DFT results

| Crystal | System | Method | Remark | Result |
|---|---|---|---|---|
| amorphous In-Ga-Zn oxide (In:Ga:Zn = 3:1:1) | In atom (bonded to 5 O; 3.43 Å from the defect) at interstitial H (charge -1; as H on metal; nearest metals Zn at 1.6 Å, In at 1.9 Å, In at 3.0 Å, In at 3.4 Å and In at 3.5 Å) | r2SCAN meta-GGA | such values missed their lab check, which had only other elements; a learned potential made the glass; usually not the lowest form at this charge | C_Q (e²qQ/h) of ¹¹⁵In -260 MHz; electric field gradient asymmetry parameter 0.75 |
| In-Ga-Zn oxide (amorphous, 3:2:1 metal atomic ratio) | In atom (with a share of the trapped electrons; neighbours O at 2.25, 2.30, 2.31, 2.34 and 2.44 Å; nearest metal In at 3.09 Å; 3.0 Å from the defect) at interstitial H (charge -1; as a hydroxyl; nearest metals Ga at 2.5 Å, In at 2.7 Å, In at 2.9 Å, In at 2.9 Å and In at 3.0 Å) | HSE06 on r2SCAN geometries | such values missed their lab check, which had only other elements; a learned potential made the glass; it may ionize in a larger cell; metals trap two of the electrons, and in HSE06 such forms are almost never as stable as charge +1; includes a lasting rearrangement of the glass | C_Q (e²qQ/h) of ¹¹⁵In -217 MHz; electric field gradient asymmetry parameter 0.76 |
| amorphous In-Ga oxide (In:Ga = 3:1) | In atom (bonded to 6 O at 2.13 to 2.49 Å), defect-free, quenched sample 6 | HSE06 on r2SCAN geometries | such values missed their lab check, which had only other elements; a learned potential made the glass | C_Q (e²qQ/h) of ¹¹⁵In 253 MHz |
| a-InGaO (In:Ga = 2:1) | In atom (bonded to 5 O; 3.62 Å from the defect) at an O vacancy holding two H (charge 0; as two H on metals; the missing O was bonded to 2 In and 1 Ga; nearest metals Ga at 1.9 Å, In at 2.0 Å, In at 2.1 Å, In at 3.4 Å and In at 3.8 Å) | LAK on r2SCAN geometries | such values missed their lab check, which had only other elements; a learned potential made the glass; the structure isn't a minimum in HSE06; includes a lasting rearrangement of the glass | C_Q (e²qQ/h) of ¹¹⁵In 277 MHz |
| a-InZnO (In:Zn = 5:1) | In atom (bonded to 6 O; 2.89 Å from the defect) at interstitial H (charge +1; as a hydroxyl; nearest metals In at 2.6 Å, In at 2.8 Å, In at 2.9 Å, In at 2.9 Å and In at 3.1 Å) | LAK on r2SCAN geometries | such values missed their lab check, which had only other elements; a learned potential made the glass | C_Q (e²qQ/h) of ¹¹⁵In 206 MHz |
| amorphous In-Zn oxide (In:Zn = 2:1) | In atom (bonded to 5 O; 2.66 Å from the defect) at an O vacancy (charge +2; the missing O was bonded to 1 In and 3 Zn; nearest metals Zn at 1.8 Å, Zn at 2.0 Å, In at 2.7 Å, Zn at 2.7 Å and In at 3.3 Å) | HSE06 on r2SCAN geometries | such values missed their lab check, which had only other elements; a learned potential made the glass | C_Q (e²qQ/h) of ¹¹⁵In -339 MHz |